Simulation summary

DFT-LDA run on PrOCl (P4/nmm, No. 129), +3% biaxial strain in the (001) plane, other dimensions held finished: net magnetization = 0.67 μ_B/atom
PBEsol+U run on LiCrAsCl (P3m1) finished: net magnetization = 0.80 μ_B/atom